Calculated properties

Calculations on Si: silicon with 2 C and 1 O added, and 1 Si removed, structure c982c6 with PBEsol yield an energy from the start of -0.45 eV.
With PBEsol, we obtain for SiO2: α-quartz with 2 O added, structure bef357 an energy from the start of -1.03 eV.
Calculations on SiC: 4H-SiC with 2 C added, structure f4bc42 with PBEsol yield an energy from the start of -4.77 eV.
With PBEsol, we obtain for Al2O3: α-Al2O3 with 1 Cl and 1 N added, and 3 O removed, structure 756355 an energy from the start of -0.09 eV.
Calculations on MoS2: monolayer MoS2 with 2 Mo and 1 Pd added, structure 7babbd with PBEsol yield an energy from the start of 2.32 eV.
Calculations on HfO2: monoclinic HfO2 with 1 F, 3 O and 1 Si added, and 1 Hf removed, in charge state −1, structure 18b832 with r2SCAN yield an energy from the start of -2.80 eV.
With PBEsol, we obtain for AlN: AlN with 2 Ge added, and 2 Al and 1 N removed, in charge state +1, structure 4f26b8 an energy from the start of -1.28 eV.
Calculations on GaN: the GaN(10−10) surface with 1 Ga and 4 H added, structure 226ca0 with PBEsol yield an energy from the start of -0.85 eV.
Calculations on ZrO2: monoclinic ZrO2 with 1 C and 1 Y added, and 1 Zr removed, in charge state −1, structure b309ad with PBEsol yield an energy from the start of -0.20 eV.
Calculations on MgO: MgO with 1 C and 2 H added, and 1 Mg removed, in charge state +2, structure b68243 with PBEsol yield an energy from the start of -1.12 eV.